Crystal	Space group	System	Theory	Remark	Formation energy [eV]
Ta3Nb8	C2/m	neutral niobium monovacancy (next to 7 Nb and 1 Ta), Ta-rich limit, 33-atom supercell	PET-MAD-S 1.6 (machine-learned potential)	-	2.74
Sr3Al2Hf3O12	R3	neutral oxygen self-interstitial, supercell size: 40 atoms, reference: pure elements	vdW-DF2	doubtful: it includes the strain energy of another functional's geometry	0.25